γ-diindium triselenide by a fit to the RPA's screening (on r²SCAN's bands) -> inverse range of the screening 1.17 Å⁻¹
silicon carbide in Pbam, orthorhombic by a fit to the RPA's screening (on r²SCAN's bands) -> inverse range of the screening 1.42 Å⁻¹
wurtsalt ZnZrN₂ by a fit to the RPA's screening (on r²SCAN's bands) -> inverse range of the screening 1.43 Å⁻¹
Cu₃AlGeS₅ in P1, triclinic by a fit to the RPA's screening (on r²SCAN's bands) -> inverse range of the screening 1.27 Å⁻¹
HfSnO4 in P21/c by a fit to the RPA's screening (on r²SCAN's bands) -> inverse range of the screening 1.44 Å⁻¹
magnesium aluminum oxide spinel by a fit to the RPA's screening (on r²SCAN's bands) -> inverse range of the screening 1.47 Å⁻¹
B6P in R-3m by a fit to the RPA's screening (on r²SCAN's bands) -> inverse range of the screening 1.45 Å⁻¹
Si₃₁C₃₃ in P3m1, trigonal by a fit to the RPA's screening (on r²SCAN's bands) -> inverse range of the screening 1.42 Å⁻¹